Simulation summary

When tetragonal AlHf$_{2}$KO$_{6}$ in P4/mmm, no. 123 is calculated with DFT (r2SCAN), the volume per atom is 13.1 Å³ per atom.